| Compound | Case | Functional | Remark | Molecular adsorption energy (negative if bound) [eV] |
|---|---|---|---|---|
| bare Cu(111) | HfCl4 adsorbed on a full inhibitor layer of benzenethiol (bound by PhSH → C6H5S* + ½ H2; 5.4 per nm²), less one molecule per cell,, 1.48 nm² cell | rev-vdW-DF2//r2SCAN+rVV10 | not checked against measurements | -0.29 |